First-principles data

* DyNiGa [Pnma]: r2SCAN states at the Fermi level 0.57 per eV per atom
* LaCrSi2 [Cmcm]: r2SCAN largest spin moment within a sphere 3.17 μB